First-principles data

* C5HN9O4 (P2_1/c): r2SCAN+rVV10 first-neighbor distance r(H–N) 1.05 Å, distance between nearest nitrogen atoms 1.11 Å, first-neighbor distance r(O–N) 1.22 Å, first-neighbor distance r(C–N) 1.33 Å
* Cl5Rb2V (Fmm2): r2SCAN+U+rVV10 electron DOS mass m_de 22 m0, effective DOS N_c (T = 300 K) 2.6e+21 cm^-3, CB1–CB2 separation within the CBM spin channel 0.42 eV, effective mass (holes) 11 m0, valence-band density-of-states effective mass 8.1 m0, valence band effective density of states N_v at 300 K 5.8e+20 cm^-3
* Mg3Pd3Zn2 (Immm): r²SCAN density of states at the Fermi level 0.24 per eV per atom
* Cu2Ni (Cmcm): r²SCAN ε_1 at 633 nm -8.8, imaginary permittivity ε″ at 633 nm 20